NH4BePO4 [Pna2_1, no. 33] by r2SCAN -> mean atoms-in-molecules (AIM) charge on N -1.19 e, mean atoms-in-molecules (AIM) charge on H 0.51 e, mean atoms-in-molecules (AIM) charge on Be 1.78 e, mean atoms-in-molecules (AIM) charge on P 3.91 e, mean atoms-in-molecules (AIM) charge on O -1.63 e